Q: What does RPBE give for Sn2PbBaO6 (space group Pmm2)?
A: The electron effective mass m* is 0.23 m_0.

Q: What does r2SCAN meta-GGA give for In6NP2As3 (space group P3m1)?
A: The crystallographic density Dx is 5.416 g cm⁻³, the mean NN distance is 2.491 Å, the length of lattice vector a is 4.145 Å, the c-axis lattice parameter is 20.39 Å and the mean distance between the In site and its first-shell neighbors is 2.539 Å.